Calculations on TiHf2CN2 (P-3m1) with DFT-PBE (remark: doubtful: it includes the strain energy of another functional's geometry) yield an E$_{form}$ of -1.43 eV/atom.
Calculations on PbNaO$_2$ (P4/mmm) with SevenNet-0 (machine-learned potential) yield an E$_{form}$ of -1.18 eV/atom.
With rev-vdW-DF2, we obtain for MnNiSe$_2$ (R3m) an E$_{form}$ of -0.31 eV/atom.
Calculations on La2In2N3F3 (Pm) with SevenNet-l3i5+D3(BJ) (machine-learned potential) yield an E$_{form}$ of -1.78 eV/atom.